{"compound": "K2V3O8", "space_group": "P4bm, no. 100", "method": "r2SCAN+U", "wavenumber of the lowest optical phonon at the Γ point [cm-1]": 42}
{"compound": "MgV2O5", "space_group": "Cmcm, no. 63", "method": "r2SCAN+U", "wavenumber of the lowest optical phonon at the Γ point [cm-1]": 99}
{"compound": "neodymium orthoferrite (NdFeO3)", "method": "r2SCAN+U", "wavenumber of the lowest optical phonon at the Γ point [cm-1]": 90}
{"compound": "La5Si3", "space_group": "I4/mcm", "method": "r²SCAN", "wavenumber of the lowest optical phonon at the Γ point [cm-1]": 23, "ω_max(Γ) without LO-TO splitting [cm-1]": 285}
{"compound": "Ca2VO3", "space_group": "P-3m1, no. 164", "method": "r²SCAN", "wavenumber of the lowest optical phonon at the Γ point [cm-1]": 178}
{"compound": "Bi4Te5S", "space_group": "Cm", "method": "r2SCAN+D4", "wavenumber of the lowest optical phonon at the Γ point [cm-1]": 32, "highest zone-centre phonon wavenumber with the longitudinal-optical (LO) correction [cm-1]": 219, "out-of-plane ε0": 19.14}
{"compound": "GaN (gallium(III) nitride)", "method": "r2SCAN+rVV10", "wavenumber of the lowest optical phonon at the Γ point [cm-1]": 141, "highest zone-centre phonon wavenumber with the longitudinal-optical (LO) correction [cm-1]": 744, "average polar-mode frequency ⟨ω⟩ [cm-1]": 550}
{"compound": "Ca4MnS5", "space_group": "I-4, no. 82", "method": "r2SCAN+rVV10", "wavenumber of the lowest optical phonon at the Γ point [cm-1]": 88}
{"compound": "Er3GaS6", "space_group": "Cmc21", "method": "r2SCAN+rVV10", "wavenumber of the lowest optical phonon at the Γ point [cm-1]": 70, "highest zone-centre phonon wavenumber with the longitudinal-optical (LO) correction [cm-1]": 391, "average polar-mode frequency ⟨ω⟩ [cm-1]": 183}
{"compound": "Cu2BeSnS4", "space_group": "I-42m, no. 121", "method": "r2SCAN+rVV10", "wavenumber of the lowest optical phonon at the Γ point [cm-1]": 82, "highest zone-centre phonon wavenumber with the longitudinal-optical (LO) correction [cm-1]": 569, "highest principal value of the static permittivity tensor ε(0)": 11.8}
{"compound": "ScInS3", "space_group": "Cmc21, no. 36", "method": "r2SCAN+rVV10", "wavenumber of the lowest optical phonon at the Γ point [cm-1]": 18, "ω_max(Γ) without LO-TO splitting [cm-1]": 351}
{"compound": "Ag2ZnSiO4", "space_group": "Pc, no. 7", "method": "r2SCAN+rVV10", "wavenumber of the lowest optical phonon at the Γ point [cm-1]": 39, "highest zone-centre phonon wavenumber with the longitudinal-optical (LO) correction [cm-1]": 963}
{"compound": "Al2SeS2", "space_group": "I41md, no. 109", "method": "r2SCAN+rVV10", "wavenumber of the lowest optical phonon at the Γ point [cm-1]": 67, "highest zone-centre phonon wavenumber with the longitudinal-optical (LO) correction [cm-1]": 528, "average polar-mode frequency ⟨ω⟩ [cm-1]": 171}
{"compound": "wolframite-type manganese(II) molybdate", "method": "r2SCAN+U", "wavenumber of the lowest optical phonon at the Γ point [cm-1]": 99}
{"compound": "ZnNiFe4O8", "space_group": "F-43m, no. 216", "method": "r2SCAN+U", "wavenumber of the lowest optical phonon at the Γ point [cm-1]": 122}
{"compound": "CaGd2O4", "space_group": "Pnma, no. 62", "method": "r²SCAN", "wavenumber of the lowest optical phonon at the Γ point [cm-1]": 57}
{"compound": "K2ZnTe2", "space_group": "Ibam", "method": "r2SCAN+rVV10", "wavenumber of the lowest optical phonon at the Γ point [cm-1]": 50, "highest zone-centre phonon wavenumber with the longitudinal-optical (LO) correction [cm-1]": 190, "inverse effective dielectric constant (1/ε∞ − 1/ε_0)": 0.0941}
{"compound": "Tl2CdSnS4", "space_group": "I-42m, no. 121", "method": "r2SCAN+rVV10", "wavenumber of the lowest optical phonon at the Γ point [cm-1]": 23, "highest zone-centre phonon wavenumber with the longitudinal-optical (LO) correction [cm-1]": 366, "highest principal value of the static permittivity tensor ε(0)": 45.2}
{"compound": "Y3Ge2", "space_group": "P4/mbm", "method": "optB86b-vdW", "wavenumber of the lowest optical phonon at the Γ point [cm-1]": 95, "ω_max(Γ) without LO-TO splitting [cm-1]": 190}
{"compound": "SrLaFeSnO6", "space_group": "P21", "method": "r2SCAN+U", "wavenumber of the lowest optical phonon at the Γ point [cm-1]": 90}
{"compound": "Bi4Ir6O19", "space_group": "I23, no. 197", "method": "r²SCAN", "wavenumber of the lowest optical phonon at the Γ point [cm-1]": 38, "ω_max(Γ) without LO-TO splitting [cm-1]": 748}
{"compound": "CuNiV4O12", "space_group": "C2, no. 5", "method": "r2SCAN+U", "wavenumber of the lowest optical phonon at the Γ point [cm-1]": 80}
{"compound": "Na2CoGeO4", "space_group": "Pmn21, no. 31", "method": "r2SCAN+U", "wavenumber of the lowest optical phonon at the Γ point [cm-1]": 83}
{"compound": "Li4F3", "space_group": "R-3m, no. 166", "method": "r2SCAN+rVV10", "wavenumber of the lowest optical phonon at the Γ point [cm-1]": 102, "ω_max(Γ) without LO-TO splitting [cm-1]": 630}